crystal, case, functional, remark, quadrupole coupling C_Q of ¹⁷O [MHz]
InGaZnO4 (amorphous), "O atom (bonded to 2 Ga and 1 Zn; 2.97 Å from the defect) at interstitial H (charge -1; as H on metal; nearest metals Zn at 1.7 Å, Zn at 1.8 Å, Ga at 3.0 Å, Ga at 3.0 Å and Zn at 3.2 Å)", HSE06 on r2SCAN geometries, such values missed their lab check; a learned potential made the glass; usually not the lowest form at this charge, 6.38